Simulation summary

When monoclinic (P21/c) ZrO2 with Sc on 3.12% of the cation sites and V on 3.12% of the cation sites (stress-free, one quasi-random Zr30ScVO64 cell) is calculated with r2SCAN, the mean static dielectric constant at fixed strain is 21.2, the lowest principal low-frequency permittivity at constant strain, electronic plus ionic is 17.0, the intermediate principal static κ at fixed strain is 22.0 and the highest principal component of the static clamped-strain permittivity is 24.5.

When polar orthorhombic (Pca21) ZrO2 with Fe on 6.25% of the cation sites and compensating vacancies on 1.56% of the O sites (stress-free, one quasi-random Zr30Fe2O63 cell) is calculated with HSE06, the mean static dielectric constant at fixed strain is 26.1, the ε11^S (static, a = long axis) is 21.4, the constant-strain static dielectric constant, b-axis component is 27.0 and the εcc(0) at fixed strain, c being the polar axis is 29.9.

When Hf0.5Zr0.5O2 (polar orthorhombic Pca2₁) doped with Gd on 12.5% of the cation sublattice and charge-balanced by vacancies on 3.12% of O sites ((001) film, 0% epitaxial strain, one Hf14Zr14Gd4O62 SQS supercell) is calculated with r2SCAN+rVV10 (remark: not checked against measurements), the mean static dielectric constant at fixed strain is 24.0, the film k value (static, out-of-plane, fixed strain) is 27.2, the tr(ε∞)/3 is 4.76, the ε11^S (static, a = long axis) is 20.6, the constant-strain static dielectric constant, b-axis component is 24.1 and the εcc(0) at fixed strain, c being the polar axis is 27.2.

We ran PBEsol on the RP-type layered perovskite Sr3Ti2O7 (monodomain epitaxial (001) film, misfit strain -1%, I4/mmm symmetry, a ≤ b in the ideal RP setting, at 0 K and constant strain) (remark: the same calculation in r2SCAN+rVV10 missed its lab check) and found that its Tr(ε_static)/3 is 77.0, its static out-of-plane permittivity is 32.7, its static relative permittivity along the a axis is 99.2, its zero-frequency dielectric constant for E ∥ b is 99.2 and its εc(0) is 32.7.